First-principles data

Zirconium-site platinum in monoclinic zirconia (spin magnetic moments of 1 and 0 μB in charge states -3 and -4, respectively, metastable in charge state -4) was studied in DD-r²SCAN (remark: one charge is never the lowest (negative U); it has rearranged away from the named sites; a lower electronic state was found; such values missed their lab check), where its relaxation energy in charge state -3, from the equilibrium geometry of charge state -4 equals 1.54 eV, its Huang–Rhys factor S for relaxation in charge state -3 from the geometry of charge state -4 equals 74, its ħω_eff, charge state q = -3, along the -3/-4 configuration coordinate equals 18 meV, its relaxation energy in charge state -4, from the equilibrium geometry of charge state -3 equals 1.59 eV, its Huang–Rhys factor S for relaxation in charge state -4 from the geometry of charge state -3 equals 68 and its ħω_eff, charge state q = -4, along the -3/-4 configuration coordinate equals 20 meV.

The recoil ejection of HfCl2 from the surface of reconstructed bare m-HfO2 (001), with O swapped for 2 Cl at 5.7 nm⁻² (HfCl2 pushed outward along the surface normal as a whole, 1 Hf-O and 2 Hf-Cl bonds to the substrate, Hf 1.98 Å under the highest atom, 1.06 nm² surface cell, 0 K) was studied in HSE06 on r²SCAN geometries (remark: not checked against measurements; may be of another electronic state than r2SCAN's), where its ΔE for removal of neutral HfCl2 to infinity (all atoms frozen) equals 11.58 eV.

Within PBEsol on HSE06 geometries, a niobium substitutional in carbon (No. 227) (charge 0, spin 1/2, about D2d symmetry, nucleus: C with 4 C at 1.50 to 1.56 Å, 2.57 Å from the atom with the most spin, mean of 4 alike) is found to have an isotropic ¹³C hyperfine coupling constant of -1.17 MHz, a b(¹³C) (where A∥ = a + 2b) of 0.72 MHz and a Voronoi spin population of the atom of 0.005 electrons.

Within HSEsol, B on Si's site next to interstitial K in alpha-quartz SiO2 (P3221) (in its lowest form at each charge) (remark: depends on the cell's size; not checked against measurements) is found to have a lowest eigenvalue of the elastic dipole tensor in charge state 0 (positive for lattice expansion) of -1.6 eV, a median of the three elastic dipole tensor eigenvalues for the defect with charge 0 (positive when the crystal tends to expand) of 4.9 eV and a largest principal value of the elastic dipole tensor in charge state 0 (positive for lattice expansion) of 10.9 eV.

Interstitial Fe in alpha-Al2O3 (R-3c) (charge +1, 3 unpaired electrons) was studied in r2SCAN meta-GGA, where its Fe–O distance to the 4 nearest O neighbors equals 2.06 Å, its spring constant along the Fe–O axis for each of the 4 nearest O atoms equals 7.2 eV/Å², its distance from Fe to each of its 5th through 6th closest O neighbors equals 2.08 Å, its Fe–O stretching force constant for the 5th to 6th nearest O atoms equals 7.4 eV/Å², its Fe–Al distance to the 2 nearest Al neighbors equals 2.19 Å and its spring constant along the Fe–Al axis for each of the 2 nearest Al atoms equals 11.0 eV/Å².

H transfer to the surface (SiH4* → SiH3* + H*) on the Si-terminated (112) slab of tetragonal MoSi2 with a preadsorbed Br layer of 6.5 atoms nm⁻² (supercell area of 1.24 nm²) was studied in RPBE//rev-vdW-DF2 (remark: the surface itself rearranges; the layer rearranges into a higher form than its reference, and a lower one may exist; the layer has a lower arrangement that the search missed), where its Ea of the reverse step, with the products adsorbed apart as the reference equals 0.61 eV.

Within RPBE//rev-vdW-DF2, the reaction Ru(dmpd)2* → Ru(CH3C(CH)CHC(CH2)CH3)(dmpd)* + H* on Ru(10-15) precovered with 5.9 O per nm² (1.69 nm² cell, dmpd: 2,4-dimethylpentadienyl) (remark: the layer rearranges into a higher form than its reference, and a lower one may exist; the search may have missed a lower arrangement of the layer) is found to have an Ea,app (from the gas-phase reactant) of 1.74 eV.

Within PBEsol on HSE06 geometries, a carbon–carbon defect pair (C_B–C_N) in hexagonal boron nitride (at the measured lattice, charge +1, spin 1/2, about C2v symmetry, nucleus: B with 3 N at 1.43 to 1.51 Å, 2.85 Å from the atom with the most spin, mean of 2 alike) is found to have an isotropic hyperfine parameter a for ¹¹B of -2.64 MHz, a b(¹¹B) (A∥ = a + 2b) of -0.29 MHz, a ¹¹B quadrupolar coupling constant CQ of 3.29 MHz and a Voronoi spin population of the atom of 0.005 electrons.

An O atom (bonded to 3 Ga; 3.44 Å from the defect) at interstitial H (charge -1; as H on metal; nearest metals Ga at 1.5 Å, Ga at 2.6 Å, Ga at 2.6 Å, Ga at 2.7 Å and Ga at 3.4 Å) in amorphous Ga2O3 (a-Ga2O3) was studied in r2SCAN meta-GGA (remark: such values missed their lab check; a learned potential made the glass; usually not the lowest form at this charge), where its C_Q(¹⁷O) equals 5.23 MHz and its EFG asymmetry parameter η equals 0.58.

Within ωB97M-V/C-PCM//B3LYP-D4, the attack of HF2⁻ on SiF3-OZr(OH)3 (a cluster representing zirconium silicate) that breaks the Si–O bond in water (3 additional explicit water molecules, 1 M etchant, associative mechanism) (remark: this method missed its lab check; the change with temperature is unreliable; the metal has fewer neighbors than in many solids, so may react far more easily than its film; the metal may hold too few waters; forms with a further bridge, which can be much lower, were left out) is found to have a log10 of the Eyring rate constant per bond (s⁻¹) at 80 °C and 1 M etchant of 5.4.

Within rev-vdW-DF2, CH2C(O)CCHCHC(ads) on Pt(111) is found to have a d(C_ads–Pt_surf), shortest of 1.94 Å, a longest C–C bond in the adsorbed species of 1.51 Å and a d(C–O) in the adsorbate of 1.22 Å.

a wurtzite AlN(0001) film sandwiched between Ti-terminated TiN(111) electrodes under short-circuit conditions (8 cation planes thick, rock-salt TiN strained to fit the film, abrupt single-domain model, with 1/3 N removed for each outermost cation at its top interface, polarized toward the top interface, planes counted from the interface that the polarization points away from) was studied in r²SCAN+rVV10 (remark: not checked against measurements), where its mean net Bader charge on the cations of cation layer 7 equals 2.18 e and its mean net Bader charge on the cations of cation layer 8 equals 0.86 e.

The band of the rock of SiH3 bonded to Ge (2 modes per cell) at the reacting site after the step SiH4(g) → SiH3* + H* (at the two atoms of one dimer (bare Ge and bare Ge)) on H/Si(001)-(2×1) (fully covered apart from the reacting sites) (2.4 nm² surface cell) was studied in r²SCAN+rVV10 (remark: not checked against measurements; the product may have lower forms), where its IR band intensity per simulation cell (electric field along the surface normal) equals 0.8 km/mol.

Within rev-vdW-DF2 on r²SCAN+rVV10 geometries, the reaction Si-N + CH3OH → Si-OCH3 + H-N of one molecule with one Si-N bond in non-crystalline Si2N2O (3 typical bonds, averaged) (remark: the same calculation in r2SCAN+rVV10 missed its lab check on reaction energies; a learned potential made the glass; at some sites the attacked bond doesn't fully break) is found to have a product-state energy with the free molecule plus empty glass as the zero of energy (negative = more stable) of 2.17 eV.

Li migration by the vacancy mechanism in Ti3SiC2 (P63/mmc) (on Si's site, paired with a vacancy of Si) was studied in r2SCAN meta-GGA (remark: this method missed its lab check), where its activation energy of diffusion at a fixed vacancy concentration equals 0.96 eV.

An N atom (bonded to 3 H, and to W of the surface) of intact adsorbed NH3 on uncovered (110) face of tungsten (at a coverage of 0.88/nm²) was studied in r²SCAN ΔSCF on r²SCAN+rVV10 geometries (remark: its lab check passed, but had no case like this), where its N 1s binding energy (referenced to the Fermi level, calibrated to one measured line) equals 400.18 eV.

Within HSE06-D3(BJ)//r²SCAN+rVV10, the etch step SOCl2(g) → Cl (on 2 La) + SOCl (on 1 La and 1 O), with the surface's La-O formed (SOCl2 breaking its S-Cl bond) on adsorbate-free hexagonal La2O3(0001) (cell area 1.20 nm²) (remark: not checked against measurements) is found to have a reaction energy from separated reactants to product of -2.81 eV.

An O atom (bonded to 3 Ga at 1.87 to 1.98 Å) in indium gallium oxide (amorphous, 1 In per 2 Ga) (defect-free, melt-quenched sample 6) was studied in LAK on r²SCAN geometries (remark: such values missed their lab check; a learned potential made the glass), where its C_Q(¹⁷O) equals 4.87 MHz.

Within RPBE-D3//r²SCAN+rVV10, EtOH adsorbed on AlN(10-10), with one NH2 on each top Al and one H on each top N (coverage 1.08 × 10¹⁴ cm⁻², molecular state) (remark: not checked against measurements) is found to have an electronic adsorption energy ΔE_ads, exothermic negative of -0.59 eV.

A lithium–zinc defect pair (Li_Ga–Zn_Ga) in wurtzite gallium nitride (No. 186) (spin-polarized, total moment 2 μB at charge state -1 and 1 μB at charge state -2) was studied in DD-r²SCAN (remark: the pair isn't bound at some charges; from an extrapolated curve; such barriers missed their lab check, and real ones can be far lower), where its Eb,n (classical, CC diagram, q = -1 before capture) equals 0.72 eV, its electron capture barrier from Marcus theory (initial charge state -1) equals 0.95 eV, its classical activation energy for hole capture at charge -2, from the CC diagram equals 0.23 eV and its Marcus barrier for hole capture in charge state -2 equals 0.12 eV.

An O atom (bonded to 3 In; 3.25 Å from the defect) at an O vacancy (charge 0; the missing O was bonded to 2 In and 2 Ga; nearest metals In at 1.9 Å, Ga at 1.9 Å, Ga at 2.4 Å, In at 2.4 Å and In at 3.6 Å) in amorphous In-Ga-Zn-O (In:Ga:Zn = 2:3:1) was studied in LAK on r²SCAN geometries (remark: such values missed their lab check; a learned potential made the glass), where its C_Q(¹⁷O) equals 5.05 MHz.

wurtzite GaN alloyed with Mg and Zr at 8.33% and 8.33% of the cation sites, respectively ((0001)-oriented film at +2% epitaxial strain, biaxial, one Ga40Mg4Zr4N48 special quasirandom structure, uniform switching through the hexagonal layered (h-BN-type) phase) was studied in r²SCAN+rVV10 (remark: this method missed its lab check; real films switch at far lower fields), where its forward intrinsic coercive field (maximum-slope estimate from the switching path) equals 28.1 MV/cm and its intrinsic coercive field from the maximum slope of the switching path, backward equals 28.0 MV/cm.

A hydroxyl's O at interstitial H (charge +1) in amorphous InGaZnO4 of low density (5.24 g/cm³) was studied in HSE06 ΔSCF on r²SCAN geometries (remark: a learned potential made the glass; some sites aren't minima in HSE06; some sites include a lasting rearrangement of the glass), where its dispersion (1 s.d.) of oxygen 1s core-level shifts among 36 sites equals 0.49 eV.

Within RPBE, interfacial diffusion of C at the Rh(111)/TaN(0001) coincidence interface with Ta-terminated WC-type TaN (16:13 coincidence cell, rotation angle 13.9°, TaN strained by 1.5% and 1.5%) (remark: the same calculation in r2SCAN missed its lab check; an idealized interface; metastable, as the host can rebuild around the defect) is found to have an Arrhenius activation energy for diffusion along [-101], including any point-defect formation term of 1.93 eV, an Arrhenius activation energy for diffusion along [1-21], including any point-defect formation term of 1.93 eV, a minimum activation energy over directions, referenced to bulk diffusion of 0.39 eV and an activation energy of the triple product sδD_gb minus that of bulk diffusion (easiest direction) of -0.29 eV.

the reaction Rh(cod)(Cp)* → Rh(cyclo[CH2CH2CHCHCH2CHCHCH])(Cp)* + H* on Rh(111) precovered with 7.6 O per nm² (1.57 nm² cell, cod: 1,5-cyclooctadiene) was studied in rev-vdW-DF2 (remark: this method missed its lab check on clean surfaces' barriers; the layer rearranges into a higher form than its reference, and a lower one may exist; the layer has a lower arrangement that the search missed; the search may have missed a lower arrangement of the layer), where its energy barrier for the surface reaction from the adsorbed initial state equals 0.85 eV.

Within PBE0-D3(BJ)/SMD//B3LYP-D4, the aqueous-phase reaction of OH⁻/N(CH3)4⁺ with the low-k OSG model cluster Si(OH)2F–CH3 that breaks the Si–C bond (associative mechanism, 3 additional explicit waters, preformed etchant complex at 1 mol/L) (remark: this method missed its lab check) is found to have a Gibbs energy change ΔG for forming the prereaction complex from the separated reactants at 25 °C of -23.8 kJ/mol, a Gibbs free energy of the first transition state (Si-O bond formation) relative to the separated reactants at 25 °C of 35.0 kJ/mol, a ΔG of the adduct intermediate with respect to the separate reactants at 25 °C of 7.1 kJ/mol, a G(TS2) − ΣG(isolated reactants) for Si–C bond breaking with H transfer at 25 °C of 107.6 kJ/mol and a product-complex free energy at 25 °C, referenced to the free reactants of -103.5 kJ/mol.

a single W adatom on the Mo(110) surface alloy with 25 at.% Ru in the outermost layer was studied in DFT (PBEsol) (remark: not checked against measurements; the added element's arrangement is assumed), where its hopping barrier along the easiest diffusion direction equals 1.214 eV and its barrier for replacement of a surface-layer atom by the adatom (exchange process) equals 1.699 eV.

the gas-phase protolysis TaH3Cl2 + H2 → TaH4Cl + HCl was studied in r²SCAN-D4//ωB97X-D3(BJ) (remark: the same calculation in ωB97M-V missed its lab check on transition metals' reaction enthalpies), where its ΔHr(T = 298 K) equals 207.4 kJ/mol.

the second transition state in the aqueous cleavage of the Si-O bond of SiF3-OSiH3 (a cluster model of SiO2) by acid hydrolysis with H3O⁺ (no further explicit waters, etchant at 1 mol/L, associative path; at this point: Si-O breaks and H transfer) was studied in B3LYP-D4/C-PCM, where its Si–O(leaving group) distance equals 2.613 Å and its magnitude of the unstable-mode frequency equals 134 1/cm.

the reaction S(O)2(OH)(OOH) + Ge(OH)3(SiH3) → H2SO4 + Ge(OH)3(OSiH3) in aqueous solution (undissociated solutes at 1 mol L⁻¹ in pure water, no explicit solvent molecules) was studied in r²SCAN-D4/SMD//B3LYP-D4 (remark: checked against only a few measurements), where its G(products) − G(reactants) at 25 °C equals -451.5 kJ/mol.

the gas-phase reaction Mo(Me-amd)3 + NH3 → Mo(NH2)(Me-amd)2 + HMe-amd (Me-amd: N,N'-dimethylacetamidinato) was studied in ωB97M-V//PBE0-D3(BJ) (remark: not checked against measurements; the saddle lies below the separated products; the reactants first form a complex; the barrier from the reactants' complex may be much higher), where its activation Gibbs energy ΔG‡ at 298 K and 1 bar for a single step, with separated reactants as the zero of energy equals 33 kJ/mol, its activation Gibbs energy ΔG‡ at 500 K and 1 bar for a single step, with separated reactants as the zero of energy equals 64 kJ/mol and its activation Gibbs energy ΔG‡ at 700 K and 1 bar for a single step, with separated reactants as the zero of energy equals 95 kJ/mol.

Within PBEsol at r²SCAN's lattice, a chlorine–hydrogen defect pair (Cl_O–H_i) in cuprite cuprous oxide (charge 0, C1 symmetry, local vibrational mode: the 3rd highest of 3) (remark: the structure may be metastable in r2SCAN; may depend on the cell's size and k-points) is found to have a harmonic frequency of 979 1/cm.